Computed values

Task: estimate the DFT (PBE) result for Ge4 Pt1 Ta2 W1 (Pm).
Answer: formation energy 0.06 eV per atom

Q: What does PBE+D4 give for the (110) surface of zinc-blende AlAs (F-43m) (16.2 Å film)?
A: The electron affinity is 4.29 eV.
In experiments on AlAs (zincblende, F-43m), the electron affinity is 3.5 eV (298 K).

Q: What does DFT (PBEsol) give for a neutral vacant Ge site (Vac_{Ge}) in wurtzite Si0.5Ge0.5 (P63mc) (germanium-rich, 48 atoms/cell) (remark: doubtful: it includes the strain energy of another functional's geometry)?
A: The formation energy is 3.48 eV.

Task: estimate the HSE06@PBE result for Br1 Cl1 Cs1 Tl1(110) (P4mm) (film 10.3 angstroms in thickness).
Answer: electron affinity 1.85 eV

Task: estimate the r²SCAN+D3(BJ)-ATM result for an I substitutional on Br (I_{Br}) in a sheet of Au1 Br1 (on 1 of 18 sublattice sites) (remark: doubtful: it includes the strain energy of another functional's geometry).
Answer: substitution energy 0.04 eV

Q: What does DFT (PBE) give for B2 CoFe (Pm-3m)?
A: The mean Fermi velocity is 4.173 10⁵ m/s, the spin polarisation near the Fermi level is -51.95 % and the largest spin moment on one atom is 2.823 μB.
Experiment gives it an ordered moment of 3 μB (B2, for Fe, ordered alloy, approximate value, polarised neutron diffraction).

Q: What does r2SCAN meta-GGA give for Al3 Hf2 (Fdd2)?
A: The formation energy is -0.48 eV per atom.

Task: estimate the PBE+D3 result for ordered Cs0.5Rb0.5Cl0.5Br0.5 (P4/mmm).
Answer: volume 45.2 Å³ per atom

Q: What does PBEsol+D3(BJ) give for a Hg substitutional on Ga (Hg_{Ga}) in a sheet of Al1 Ga1 O3 (on 1 of 7 sublattice sites) (remark: doubtful: it includes the strain energy of another functional's geometry)?
A: The substitution energy is 4.92 eV.

Task: estimate the SevenNet-l3i5 (machine-learned potential) result for a neutral vacant O site (Vac_{O}) in rutile-type OsO2 (oxygen-rich, 24 atoms/cell).
Answer: formation energy 4.11 eV

Task: estimate the r2SCAN meta-GGA result for a Hg substitutional on Ga (Hg_{Ga}) (site 5 of 5) in Al1 As6 Ga5 (P3m1) (on 1 of 15 sublattice sites) (remark: doubtful).
Answer: theoretical widest gap near the Fermi level 0.654 eV

Q: What does DFT-LDA give for half-Heusler NiMnSb(110) (F-43m) (film 6.2 angstroms in thickness) (remark: doubtful: the average over energy may be far from the value at the Fermi level itself, and can even change the other way)?
A: The spin polarisation near the Fermi level is 19.63 %.

Q: What does DFT-LDA give for Al1 Ga1 Hg1 O4(11-20) (R3m) (film 6.3 angstroms in thickness)?
A: The ionization energy is 6.66 eV.

Task: estimate the HSEsol result for Ga1 P3 Sr3 (Cmce).
Answer: theoretical widest gap near the Fermi level 1.276 eV and theoretical gap between filled and empty levels 1.276 eV

Task: estimate the DFT (PBE) result for Ag1 H4 In1 Na2 O4 (I-42m).
Answer: formation energy -0.93 eV per atom

Q: What does DFT (PBEsol) give for a Ti substitutional on Sc (Ti_{Sc}) in NiAs-type ScTe (P63/mmc) (1-in-18 doping, with +1% equibiaxial strain parallel to (0001))?
A: The density of states within about 0.4 eV of the Fermi level is 0.761 states/eV per atom, the spin polarisation near the Fermi level is 2.96 %, the net spin moment of the cell is 1.351 μB and the largest spin moment on one atom is 1.040 μB.